We ran r2SCAN+rVV10 on Sb3Te2S8 [C2/m] and found that its states at the Fermi level per eV per atom of its element (Sb 5s) is 0.010, its states at the Fermi level per eV per atom of its element (Sb 5p) is 0.14, its states at the Fermi level per eV per atom of its element (Te 5s) is 0.007, its states at the Fermi level per eV per atom of its element (Te 5p) is 0.35 and its states at the Fermi level per eV per atom of its element (S 3p) is 0.091. When Sm3Rh2 [R-3] is calculated with r2SCAN, the states at the Fermi level per eV per atom of its element (Sm 5d) is 0.67 and the states at the Fermi level per eV per atom of its element (Rh 4d) is 0.25.